DFT results

With DFT-PBEsol, we obtain for NbMnCoAl in F-43m a G_VRH of 117.8 GPa, a Young's modulus (Voigt–Reuss–Hill average) of 299.9 GPa, a C11 of 379.5 GPa, a C12 of 140.1 GPa and a C44 of 116.5 GPa.